Simulation summary

crystal; space group; system; method; remark; result
wurtzite GaN; P63mc; Be on Ga's site next to Fe on Ga's site, charge -1, spin 5/2, about C1 symmetry, nucleus: Ga with 4 N at 1.94 to 1.96 Å, 3.21 Å from the atom with the most spin, mean of 2 alike; r2SCAN on HSE06 geometries; "the isotropic part lacks core polarization; in a test radical the isotropic part was over 25% off the all-electron value"; "isotropic ⁶⁹Ga hyperfine coupling a 7.09 MHz; axial ⁶⁹Ga hyperfine coupling b (A∥ = a + 2b) 0.91 MHz"
inward diffusive transport of N at the mixed Al–Ni termination of NiAl(110); -; the most weakly bound atom of an adsorbed layer of 10.0 N atoms/nm² (7 per cell), with the others left on the surface, from its most stable site on the surface to that up to 2.15 Å deep; RPBE + harmonic transition-state theory on rescaled rev-vdW-DF2 geometries and vibrations; "not checked against measurements; the layer reconstructs the surface, and other reconstructions may be lower; metastable, as a structure with a displaced host atom lies over 1 eV lower"; "log10 of the rate constant in s⁻¹ (200 °C) -5.8; log10 of the rate constant in s⁻¹ (300 °C) -2.5; log10 of the rate constant in s⁻¹ (400 °C) -0.2"
Cp loss from adsorbed molybdenocene dihydride, MoH2Cp2* → MoH2(Cp)* + (Cp)*, on H-precovered Mo(321) (10.8 H per nm²); -; 1.67 nm² cell; harmonic transition-state theory on RPBE//rev-vdW-DF2; "an adsorbate's ring lies on the surface, and has nearly left its metal; may be too fast, as any rise to the separated fragments isn't counted"; "log10 of the forward rate constant in s⁻¹ (200 °C) 12.6; log10 of the forward rate constant in s⁻¹ (300 °C) 12.6; log10 of the forward rate constant in s⁻¹ (400 °C) 12.6"
bilayer of GaSe-type Ga2SSe (Se-Ga-Ga-S from the bottom) on GaSe-type Ga2SSe (S-Ga-Ga-Se from the bottom) with its upper layer shifted 5/12 of the cell's long diagonal from AbbA AbbA stacking; -; sites lettered from the bottom, anions in capitals, AbbA BccB is at 1/3; r2SCAN+rVV10; not checked against measurements; "energy relative to AbbA BccB stacking 6.87 meV per unit cell; interlayer spacing between the facing atomic planes 3.402 Å; electrostatic potential step (vacuum above minus below) -10.7 mV"
C-type La₂O₃; -; fluorine on the oxygen site (FO), with the pure elements as reservoirs; rev-vdW-DF2 with HSE06 band edges; not checked against measurements; "formation energy with Fermi level in mid gap -1.25 eV; most stable charge with Fermi level in mid gap 1 e"
fluorinated monoclinic HfO₂(1̄11) with a surface F density of 18.3 × 10¹⁴ cm⁻²; -; "surface F atom (bonded to Hf; 0.5 Å below the adsorbate-free surface's top heavy atom) beside intact adsorbed SiH3(NiPr2), coverage 0.76 per nm²"; r2SCAN+rVV10; "the surface is metastable, as it has a lower form; a bond of the surface opens"; bond length F-Hf 1.92 Å
InGaZnO₄; P2/m, monoclinic; pair made of an oxygen interstitial and tin on the indium site (Oᵢ–Sn_In), with its cations ordered, on the In site with 6 O neighbours at a mean 2.19 Å, net spin 1 μB at charge 0 and 0 μB at charge -1; DD-r2SCAN; "one charge is never the lowest (negative U); it has rearranged away from the named sites; the pair isn't bound at some charges; such values missed their lab check"; "relaxation energy (charge 0, from the geometry of charge -1) 1.06 eV; relaxation energy (charge -1, from the geometry of charge 0) 2.11 eV"
Cu; Fm3̄m, cubic; cobalt as a solute on the (111) face, unreconstructed, with the A step (close-packed, with a square microfacet), on the vicinal (557) surface with terraces 12.4 Å wide, one Co per 7.6 Å of step, with Co in place of a top-layer Cu atom at the step's foot; RPBE on rescaled PBEsol geometries; -; magnetic moment of Co 1.7 μB
SiO₂(101) (α-cristobalite, 4.9 single silanols/nm²); -; "reaction O-AlBr2* + H2O → O-AlBr(OH)* + HBr (co-reactant's ligand exchange; following O-H* + AlBr3 → O-AlBr2* + HBr; the grafted Al is bonded to one O and one OH of the surface), 1.63 nm² cell"; HSE06-D3(BJ)//r2SCAN+rVV10; -; "computed gap of the thin slab with its surface states (before the step) 6.64 eV; highest occupied level of the slab (before the step, relative to vacuum) -8.39 eV; lowest unoccupied level of the slab (before the step, relative to vacuum) -1.75 eV; computed gap of the thin slab with its surface states (after the step, with any gaseous product gone) 6.36 eV; highest occupied level of the slab (after the step, with any gaseous product gone, relative to vacuum) -8.17 eV; lowest unoccupied level of the slab (after the step, with any gaseous product gone, relative to vacuum) -1.81 eV"
gas-phase DEA to Nb(iPr)Cl₄ giving NbCl₄ + iPr⁻; -; -; B2GP-PLYP-D3(BJ)//ωB97X-D3(BJ); not checked against measurements; thermochemical threshold energy at 0 K 1.92 eV
amorphous multicomponent oxide with In, Ga and Zn cations in a mole ratio of 5:1:6; -; "O atom (bonded to 4 Zn; 3.14 Å from the defect) at interstitial H (charge -1; as a hydroxyl; nearest metals In at 2.7 Å, Zn at 2.7 Å, Ga at 2.8 Å, Zn at 2.8 Å and Zn at 3.3 Å)"; r2SCAN; "not checked against measurements; a learned potential made the glass; it may ionize in a larger cell; metals trap two of the electrons, and in HSE06 such forms are almost never as stable as charge +1; without the cell's charged background, about 0.2 eV higher per unit of positive charge; with the core hole its sign may differ"; "initial-state O 1s binding-energy shift (relative to its element's mean in the defect-free film) 0.02 eV; initial-state O 1s binding-energy shift (relative to the same atom without the defect) 0.06 eV"
CoH(PF₃)₄* → CoH(PF₃)₃* + PF₃* on Si-terminated CoSi₂(111) with 16.1 preadsorbed Si atoms/nm²; -; 1.49 nm² cell; harmonic transition-state theory on rev-vdW-DF2; "this method missed its lab check on clean surfaces' barriers; the barrier may be too high, as the path starts above the reactants' lowest state; the saddle is mainly another motion than the bond's breaking; may be too fast, as any rise to the separated fragments isn't counted"; "log10 of the forward rate constant in s⁻¹ (200 °C) 1.7; log10 of the forward rate constant in s⁻¹ (300 °C) 3.4; log10 of the forward rate constant in s⁻¹ (400 °C) 4.6; log10 of the reaction probability per collision from the gas (300 °C) -10.0"